First-principles data

Al (aluminum) (space group Fm-3m), germanium atoms randomly occupying aluminum lattice sites, 5.8 per 100 lattice sites by GGA-PBEsol → closest Ge···Ge contact 3.00 angstrom, minimum interatomic distance r_min for Ge-Al pairs 2.77 angstrom, closest Al···Al contact 2.80 angstrom